[harmonic transition-state theory on RPBE//rev-vdW-DF2] the reaction TiI4* → TiI3* + I* on Si-terminated C54-TiSi2(111) precovered with 8.8 Si per nm², 1.36 nm² cell (remark: may be too fast, as any rise to the separated fragments isn't counted): log10 of the reactive uptake coefficient per gas-surface collision at T = 300 °C = -11.8
[harmonic transition-state theory on optB88-vdW//rev-vdW-DF2] bond-breaking step MoF6* → MoF5* + F* on fluorine-precovered molybdenum (110), 7.1 F nm⁻², simulation cell of 1.12 nm² in the surface plane (remark: the same calculation in rev-vdW-DF2 missed its lab check on clean surfaces' barriers; the layer rearranges into a higher form than its reference, and a lower one may exist; no saddle, as the path falls straight to the products; further bonds break past the saddle): log10 of the probability of reaction per impinging gas molecule at 300 °C, provided the layer does not block it = 0.0
[harmonic transition-state theory on r2SCAN+rVV10//rev-vdW-DF2] reaction Si3H8* → SiH3SiH2* + SiH3* on Mo/Si-terminated tetragonal MoSi2(110) (remark: the same calculation in rev-vdW-DF2 missed its lab check on barriers; it probably has a faster way to split): log10 of the reactive uptake coefficient per gas-surface collision at T = 300 °C = 0.0
[harmonic transition-state theory on RPBE//rev-vdW-DF2] dissociation of adsorbed CH3CH(CH3)OH into adsorbed CH3CH(CH2)OH and H on Ru(0001) at an EtCp precoverage of 1.9 nm⁻², simulation cell of 1.59 nm² in the surface plane (remark: any barrier to entering the layer is left out; may be too fast, as any rise to the separated fragments isn't counted): log10 of the probability of reaction per impinging gas molecule at 300 °C, provided the layer does not block it = -20.9